DFT results

CoNi9Pt2 (P4/mmm) by MACE-MPA-0 (machine-learned potential) → shear modulus (Hill average) 97.32 GPa, Young's modulus (Hill average) 254.2 GPa, elastic constant C11 304.3 GPa, elastic constant C12 175.7 GPa, elastic constant C13 176.7 GPa, elastic constant C33 301.0 GPa
HgPb2SnTe4 (R3m) by PET-OMAD-S (machine-learned potential) → shear modulus (Hill average) 4.62 GPa, Young's modulus (Hill average) 13.36 GPa, elastic constant C11 51.65 GPa, elastic constant C12 39.59 GPa, elastic constant C13 35.40 GPa, elastic constant C33 55.09 GPa